Computed values

Crystal & Space group & Functional & Remark & Result \\
\hline
InMoF6 & Imma & r2SCAN & - & largest atomic moment 1.71 μB; magnetisation 0.00 T; lead of parallel spins over the best other order -17 meV per magnetic atom \\
SrEuTh2P4 & I-4m2 & r2SCAN & the magnetic order is undecided & largest atomic moment 6.67 μB; magnetisation 0.00 T; size of the spin polarisation at Fermi level 0.0 %; lead of parallel spins over the best other order -2 meV per magnetic atom \\